| Crystal | Symmetry | Functional | Bulk modulus [GPa] |
|---|---|---|---|
| Cs2RuF6 | P-3m1 | SevenNet-l3i5 (machine-learned potential) | 20 |
| H2AlCl5 | P1 | SevenNet-l3i5+D3(BJ) (machine-learned potential) | 6 |